Task: estimate the GGA-PBEsol result for NaYIn2Cl6 (R3).
Answer: lowest optical phonon at the zone centre (negative if imaginary) 41.42 cm⁻¹, mean electronic relative permittivity 3.620, long-wavelength refractive index (mean over directions) 1.903 and birefringence (extraordinary less ordinary index) -0.028